Simulation summary

At the r²SCAN+U level, GdCu3Fe4O12 (space group Im-3) shows a largest spin moment within a sphere of 6.93 μB. At the DFT-r2SCAN level, Cs2(NO2)(NO3) (space group Ima2) shows a nearest neighbours (N–O) of 1.25 Å and a nearest neighbours (Cs–O) of 3.07 Å.